Computed values

wurtzite aluminum nitride, zinc–vacancy complex (Zn_Al–V_Al), charge -1, spin 3/2, about Cs symmetry, nucleus: Al with 4 N at 1.86 to 1.89 Å, 5.02 Å from the atom with the most spin, mean of 2 alike / DD-PBE0 on HSE06 geometries (remark: the isotropic part lacks core polarization) / isotropic ²⁷Al HFCC -9.13 MHz / b(²⁷Al) = (A∥ − A_iso)/2 0.36 MHz
alpha-aluminium oxide (No. 167), calcium–fluorine complex (Ca_Al–F_O), charge +1, spin 1/2, about C1 symmetry, nucleus: Al with 6 O at 1.85 to 1.97 Å, 1.87 Å from the atom with the most spin / hybrid DFT (HSE06) (remark: the isotropic part lacks core polarization) / isotropic ²⁷Al HFCC -11.8 MHz / b(²⁷Al) = (A∥ − A_iso)/2 0.76 MHz